First-principles data

Crystal	Space group	System	measured	Method	Remark	Result
monoclinic ordered In₀.₇₅Ga₀.₂₅N	Pm	-	-	HSEsol	-	calculated band gap 0.99 eV
monoclinic MgCdZnO₃	P2₁	+1.5% isotropic strain within the (001) plane	-	DFT (r2SCAN)	-	volume 13.1 Å³/atom
monoclinic Li₂CO₃	C2/m	-	Li2CO3 (monoclinic, C2/c): refractive index 1.43 (at 589 nm, lower of two listed values)	DFT (r2SCAN)	-	lowest optical phonon at the zone centre (negative if imaginary) -129.2 cm⁻¹; mean electronic relative permittivity 2.521; long-wavelength refractive index (mean over directions) 1.588
MgCdZn4O6	P3m1	-	-	MACE-MPA-0 (machine-learned potential)	-	shear modulus (Hill average) 33.97 GPa; Young's modulus (Hill average) 92.80 GPa; elastic constant C11 162.3 GPa; elastic constant C12 92.80 GPa; elastic constant C13 85.93 GPa; elastic constant C33 186.6 GPa
monoclinic WCrO₆	P2₁/m	-	-	rev-vdW-DF2	-	hole mass (harmonic mean over directions) 1.724 m_e
zinc-blende ZnS	F-43m	-0.5% biaxial strain in the (111) plane	unstrained ZnS (sphalerite, F-43m): band gap 3.67 eV	DFT-PBE	-	calculated smallest direct gap 2.244 eV
hexagonal ordered Ge₁.₅Si₁.₅N₄	P6̄	+3.6% isotropic strain within the (0001) plane	-	DFT (LDA)	doubtful	hole mass (harmonic mean over directions) 1.835 m_e
rhombohedral Sb₂Ga₂PAs₃	R3m	-	-	DFT-PBEsol	-	density of states within about 0.2 eV of the Fermi level 0.317 states/eV per atom
rhombohedral BiFeO3	R3c	-2.25% biaxial strain in the (0001) plane, other dimensions held	BiFeO3 (perovskite): saturation moment per atom 0.01 μB (in a saturating field, 5 K, weak ferromagnetism of canted antiferromagnet, epitaxial film, SQUID magnetometry)	DFT-PBE	-	net magnetic moment 0.00 μB/atom
trigonal ordered MoSe₀.₅Te₁.₅	P3m1	+1.5% uniaxial strain parallel to [112̄0]	-	PBE0	-	calculated band gap 1.59 eV
cubic BiAlH₆	Fm3̄m	-	-	PET-OMAD-S (machine-learned potential)	-	volume 14.1 Å³/atom
PtLiSi	F-43m	-	-	DFT-PBEsol	-	lowest optical phonon at the zone centre (negative if imaginary) 264.3 cm⁻¹